First-principles data

DFT-r2SCAN predicts that MgNi2B2O6 (space group Pnnm, no. 58) (bands: r2scan) has a bandwidth W of the frontier d states of 1.13 eV, a largest hopping integral in the frontier d bands of 0.176 eV and an energy spread of the frontier d-orbital levels of 0.11 eV. DFT-r2SCAN gives FrFeF3 (space group C2/c) (bands: r2scan) a bandwidth W of the frontier d states of 3.31 eV, a largest hopping integral in the frontier d bands of 0.353 eV and an energy spread of the frontier d-orbital levels of 2.55 eV. DFT-r2SCAN gives MoVO5 (space group P4/n, no. 85) (bands: r2scan) a bandwidth W of the frontier d states of 1.22 eV, a largest hopping integral in the frontier d bands of 0.142 eV and an energy spread of the frontier d-orbital levels of 0.00 eV. DFT-PBEsol gives K2NaMnF6 (space group I4/mmm) a bandwidth W of the frontier d states of 1.37 eV, a largest hopping integral in the frontier d bands of 0.024 eV and an energy spread of the frontier d-orbital levels of 1.23 eV. DFT-PBEsol gives CoLaO3 (space group Pnma, no. 62) a bandwidth W of the frontier d states of 4.24 eV, a largest hopping integral in the frontier d bands of 0.512 eV and an energy spread of the frontier d-orbital levels of 1.76 eV. DFT-r2SCAN gives Mn2CaO4 (space group I4_1/a, no. 88) (bands: r2scan) a bandwidth W of the frontier d states of 2.63 eV, a largest hopping integral in the frontier d bands of 0.498 eV and an energy spread of the frontier d-orbital levels of 0.51 eV. DFT-r2SCAN predicts that FeCl2 (space group C2/m, no. 12) (bands: r2scan) has a bandwidth W of the frontier d states of 2.68 eV, a largest hopping integral in the frontier d bands of 0.172 eV and an energy spread of the frontier d-orbital levels of 1.99 eV. DFT-r2SCAN gives Li3CrO4 (space group I-42m) (bands: r2scan) a bandwidth W of the frontier d states of 0.37 eV, a largest hopping integral in the frontier d bands of 0.066 eV and an energy spread of the frontier d-orbital levels of 0.05 eV. DFT-PBEsol predicts that TiKF4 (space group P4/mmm, no. 123) has a bandwidth W of the frontier d states of 1.69 eV, a largest hopping integral in the frontier d bands of 0.209 eV and an energy spread of the frontier d-orbital levels of 0.05 eV. DFT-PBEsol gives CuBi2O4 (space group C2/c, no. 15) a bandwidth W of the frontier d states of 1.07 eV, a largest hopping integral in the frontier d bands of 0.059 eV and an energy spread of the frontier d-orbital levels of 0.00 eV. DFT-r2SCAN predicts that Cs2NiPO5H (space group P2_1/m, no. 11) (bands: r2scan) has a bandwidth W of the frontier d states of 0.50 eV, a largest hopping integral in the frontier d bands of 0.073 eV and an energy spread of the frontier d-orbital levels of 0.17 eV. DFT-PBEsol gives NiHPO4·3H2O (space group P1, no. 1) a bandwidth W of the frontier d states of 0.46 eV, a largest hopping integral in the frontier d bands of 0.082 eV and an energy spread of the frontier d-orbital levels of 0.01 eV. DFT-r2SCAN gives Li2CoBr2Cl2 (space group Cmmm) (bands: r2scan) a bandwidth W of the frontier d states of 2.22 eV, a largest hopping integral in the frontier d bands of 0.164 eV and an energy spread of the frontier d-orbital levels of 1.62 eV.